DFT results

crystal & space group & theory & result \\
\hline
SrNiRhGe2 & I-4m2 & r2SCAN & magnitude of C$_{Q}$(Ge) 35.3 MHz; highest Ge NQR frequency 5.74 MHz \\
Zr2CuAs & P21/m & r2SCAN & magnitude of C$_{Q}$(As) 19.0 MHz; highest As NQR frequency 10.5 MHz \\
monoclinic Y$_{6}$BiAs$_{2}$P$_{3}$ & No. 12 & r2SCAN & magnitude of C$_{Q}$(As) 5.41 MHz; highest As NQR frequency 2.71 MHz \\
monoclinic NaLi$_{3}$NiTeO$_{6}$ & No. 5 & r²SCAN+U & magnitude of C$_{Q}$(Ni) 4.28 MHz; highest Ni NQR frequency 2.18 MHz; EFG V$_{zz}$ (Te) -1.92 ×10²¹ V/m²; asymmetry parameter η of the Te EFG tensor 0.37 \\